Computed values

interstitial O in amorphous In-Ga-Zn-O with an In:Ga:Zn atomic ratio of 1:2:1, at a site where it rests at charge 0 as a peroxide ion, with O bonded to Ga at 1.93 Å, Zn at 2.11 Å, and O bonded to Ga at 1.93 Å, In at 2.23 Å, Fermi level at the conduction band minimum, against ½O2 | DD-PBE0 (remark: a learned potential made the glass; not checked against measurements, and a related check on crystals missed; one site in one model) | defect formation energy E^f[X^q] for q = 0: 1.19 eV | defect formation energy E^f[X^q] for q = -2: -2.00 eV
interstitial B at the coincidence interface of C54 TiSi2(001) with bcc Ta(110), one impurity atom per 1.18 nm², supercell of 6:15 surface unit cells, 10.7° in-plane rotation, 1.6% and 0.2% strain applied to tantalum, indexed with a < b < c | r2SCAN (remark: this method missed its lab check; an idealized interface, with no sites tried inside the Ta; the conductor would break within itself first) | Rice-Wang ΔW$_{sep}$ per solute, solute retained on the cleaved Ta surface (< 0 embrittling): -0.07 eV | solute-induced change in work of separation, with the solute on the Ta side after fracture: -0.01 J/m²
hafnium substituted on the zirconium site at the 180° domain wall on (100) in ferroelectric Pca2_1 Hf$_{0.5}$Zr$_{0.5}$O$_2$, with the tetragonal pattern reversed and the polar layers in register, cations ordered in planes that alternate along c, charge 0, defect at (0.5, 0, 0.5) of the non-polar parent's cell, one defect per 51 Å² of wall, wall moving with oxygen crossing the cation plane | HSE06 on r2SCAN+rVV10 geometries (remark: not checked against measurements) | migration barrier for the domain-wall step through the defect, easier direction: 0.093 eV | energy barrier for the domain wall to step through the defect in the harder direction: 0.113 eV | overall energy barrier for the domain wall to pass the defect, easier direction: 0.123 eV | overall activation energy for the domain wall to cross the defect, harder direction: 0.128 eV | energy barrier for moving the defect-free domain wall over the same wall area: 0.106 eV
gaseous SiFClBrI, name: bromochlorofluoroiodosilane | r2SCAN-D4//ωB97X-D3(BJ) (remark: not checked against measurements) | EA (adiabatic): 1.42 eV | VDE of the anion: 2.82 eV